Computed values

Within HSE, PdRhIn₂ (Fm3̄m) is found to have a density of states within about 0.2 eV of the Fermi level of 0.391 states/eV per atom and a mean Fermi velocity of 9.130 10⁵ m/s.